{"compound": "ZnMnS2", "space_group": "P3m1, #156", "method": "DFT (r2SCAN)", "largest atomic moment [μB]": 4.12, "magnetisation [T]": 0.00, "lead of parallel spins over the best other order [meV per magnetic atom]": -175.3}
{"compound": "BaMnO2", "space_group": "P2_1/m, #11", "method": "r2SCAN+U", "largest atomic moment [μB]": 3.64, "magnetisation [T]": 0.00, "lead of parallel spins over the best other order [meV per magnetic atom]": -206}
{"compound": "EuRhIr", "space_group": "Imma, #74", "method": "DFT (r2SCAN)", "largest atomic moment [μB]": 6.69, "magnetisation [T]": 1.32, "size of the spin polarisation at Fermi level [%]": 74, "lead of parallel spins over the best other order [meV per magnetic atom]": 58}
{"compound": "CaCu5-type LaNi5", "method": "DFT (r2SCAN)", "largest atomic moment [μB]": 0.49, "magnetisation [T]": 0.25, "size of the spin polarisation at Fermi level [%]": 56, "lead of parallel spins over the best other order [meV per magnetic atom]": 25}
{"compound": "KCoO2", "space_group": "P4_12_12, #92", "method": "r2SCAN+rVV10", "largest atomic moment [μB]": 2.52, "magnetisation [T]": 0.00, "lead of parallel spins over the best other order [meV per magnetic atom]": -276}
{"compound": "GdRe2Si2", "space_group": "I4/mmm", "method": "DFT (r2SCAN)", "largest atomic moment [μB]": 7.10, "magnetisation [T]": 0.98, "size of the spin polarisation at Fermi level [%]": 1, "lead of parallel spins over the best other order [meV per magnetic atom]": 2}
{"compound": "Lu2Mn2O5", "space_group": "Cmcm, #63", "method": "r2SCAN+U", "largest atomic moment [μB]": 4.13, "magnetisation [T]": 0.00, "lead of parallel spins over the best other order [meV per magnetic atom]": -29.1}
{"compound": "FeHf2O5", "space_group": "Cmcm", "method": "DFT-PBE", "largest atomic moment [μB]": 3.27, "magnetisation [T]": 0.00, "lead of parallel spins over the best other order [meV per magnetic atom]": -25.1}
{"compound": "Cr3RhN", "space_group": "Pm-3m, #221", "method": "DFT-PBE", "largest atomic moment [μB]": 1.42, "magnetisation [T]": 0.16, "size of the spin polarisation at Fermi level [%]": 18, "lead of parallel spins over the best other order [meV per magnetic atom]": -52}
{"compound": "Li2TcI6", "space_group": "C2/m, #12", "method": "r2SCAN+rVV10", "largest atomic moment [μB]": 2.33, "magnetisation [T]": 0.00, "lead of parallel spins over the best other order [meV per magnetic atom]": -11}
{"compound": "IrTeO6", "space_group": "R-3, #148", "method": "DFT (r2SCAN)", "largest atomic moment [μB]": 0.92, "magnetisation [T]": 0.00, "size of the spin polarisation at Fermi level [%]": 0.0, "lead of parallel spins over the best other order [meV per magnetic atom]": -74}
{"compound": "Cs3CoO3(O2)", "space_group": "C2/m, #12", "method": "r2SCAN+U", "largest atomic moment [μB]": 2.84, "magnetisation [T]": 0.00}
{"compound": "K2CoO3", "space_group": "Cmcm, #63", "method": "r2SCAN+U+rVV10", "largest atomic moment [μB]": 2.84, "magnetisation [T]": 0.00, "lead of parallel spins over the best other order [meV per magnetic atom]": -332.2}
{"compound": "BeFeF5", "space_group": "Cmc2_1, #36", "method": "r2SCAN+U", "largest atomic moment [μB]": 4.10, "magnetisation [T]": 0.00, "lead of parallel spins over the best other order [meV per magnetic atom]": -57}
{"compound": "Ba2Mn3CoAs4", "space_group": "Ibam, #72", "method": "DFT (r2SCAN)", "largest atomic moment [μB]": 3.91, "magnetisation [T]": 0.00, "size of the spin polarisation at Fermi level [%]": 0.0, "lead of parallel spins over the best other order [meV per magnetic atom]": -264}
{"compound": "Li2MnPO3N", "space_group": "Pmn2_1, #31", "method": "r2SCAN+rVV10", "largest atomic moment [μB]": 3.95, "magnetisation [T]": 0.00, "lead of parallel spins over the best other order [meV per magnetic atom]": -12}